Simulation summary

- orthorhombic LuCuO3 in Pbcm, orthorhombic: r2SCAN+U theoretical Kane energy of the transition across the least direct gap 0.01 eV, theoretical height of the onset of absorption above the band gap 0.57 eV, birefringence at 589 nm 0.658, refractive index at 589 nm 2.99
- Na4SrBi2 in Fd-3m: DFT-r2SCAN theoretical Kane energy of the transition across the least direct gap 10.93 eV
- K2Se5 in Cmcm: r2SCAN+rVV10 theoretical Kane energy of the transition across the least direct gap 0.00 eV
- orthorhombic SrSb2Te6Se4 in C2221, orthorhombic, gap: HSE06, wavelength: 589, thickness: 50: DFT-r2SCAN theoretical Kane energy of the transition across the least direct gap 0.95 eV
- monoclinic Si3F10 in P21, monoclinic: DFT-r2SCAN theoretical Kane energy of the transition across the least direct gap 0.06 eV
- orthorhombic LiBO2 in Pbcm, orthorhombic, gap: HSE06, wavelength: 589, thickness: 500: DFT-r2SCAN theoretical Kane energy of the transition across the least direct gap 1.37 eV
- TiSnO4 in Pnc2, gap: HSE06, wavelength: 589, thickness: 500: DFT-r2SCAN theoretical Kane energy of the transition across the least direct gap 0.01 eV
- Ba16GeO17 in P1: r2SCAN+rVV10 theoretical Kane energy of the transition across the least direct gap 0.01 eV
- orthorhombic YHfZrPt2AuSb4 in I212121, orthorhombic: DFT-r2SCAN theoretical Kane energy of the transition across the least direct gap 0.57 eV
- tetragonal AlSbO4 in P-421m, tetragonal: DFT-r2SCAN theoretical Kane energy of the transition across the least direct gap 0.00 eV